First-principles data

Within BEEF-vdW on rev-vdW-DF2 geometries, an ordered monolayer of the carboxylic acid C3H6O2 (R-COOH → RCOO* + ½ H2, R = ethyl) on bare (111)-oriented iridium surface (3.93 molecules/nm², 1 per cell) (remark: not checked against measurements) is found to have a work function of the uncoated surface of 5.71 eV.
Within r2SCAN+rVV10 on rev-vdW-DF2 geometries, an ordered monolayer of the phosphonic acid C6H7O3P (R-PO(OH)2 → RPO3H* + ½ H2, R = phenyl) on bare (111)-oriented aluminum surface (4.84 molecules/nm², 2 per cell) (remark: not checked against measurements) is found to have a work function of the uncoated surface of 4.17 eV.
An ordered monolayer of the phosphonic acid C11H23O3P (R-PO(OH)2 → RPO3H* + ½ H2, R = undec-10-enyl) on bare Pt(111) (5 molecules per nm², 1 per cell) was studied in optB88-vdW on rev-vdW-DF2 geometries (remark: not checked against measurements; noisy by about 0.05 eV), where its work function of the uncoated surface equals 5.99 eV.